Simulation summary

According to r2SCAN, electron self-trapping in tetragonal AgZn2AlSe4 (I-42m) (remark: no self-trapped carrier was found) has a trapping energy of 0.00 eV.
According to r²SCAN+rVV10, a hole trapped by its own lattice distortion in α-HfMo2O8 has a trapping energy of 0.95 eV, a level above valence band of 2.38 eV and a distortion energy of 1.43 eV.
At the r2SCAN level, a self-trapped electron in BiCoSe (P213) (remark: no self-trapped carrier was found) shows a trapping energy of 0.00 eV.
According to r²SCAN+rVV10, a self-trapped electron in HgCdSeS (R3m) (remark: no self-trapped carrier was found) has a trapping energy of 0.00 eV.
At the r2SCAN level, a self-trapped hole in Ge3SiO8 (P3221) shows a trapping energy of 0.81 eV, a level above valence band of 2.07 eV, a distortion energy of 1.26 eV and a hopping barrier of 0.38 eV.
At the r²SCAN+rVV10 level, electron self-trapping in tetragonal Sr3Te2S (I4/mmm) (remark: no self-trapped carrier was found) shows a trapping energy of 0.00 eV.
At the r2SCAN level, electron self-trapping in rhombohedral K2Pb(OH)6 (R-3) shows a trapping energy of 0.47 eV, a level below conduction band of 1.79 eV, a distortion energy of 1.32 eV and a hopping barrier of 0.40 eV.
At the r²SCAN+rVV10 level, electron self-trapping in monoclinic LiTlHPO3 (C2) shows a trapping energy of 0.86 eV, a level below conduction band of 1.85 eV and a distortion energy of 0.99 eV.
According to r2SCAN, electron self-trapping in monoclinic Cu6Zn3Sn3Se4S8 (Cm) (remark: no self-trapped carrier was found) has a trapping energy of 0.00 eV.
According to r2SCAN, electron self-trapping in full-Heusler Fe2TiSi (remark: no self-trapped carrier was found) has a trapping energy of 0.00 eV.
According to r2SCAN, electron self-trapping in cubic GaAl3N4 (P-43m) (remark: no self-trapped carrier was found) has a trapping energy of 0.00 eV.
According to r2SCAN, electron self-trapping in monoclinic V2O3(SeO4)2 (C2/c) has a trapping energy of 0.50 eV, a level below conduction band of 1.19 eV, a distortion energy of 0.69 eV and a hopping barrier of 0.19 eV.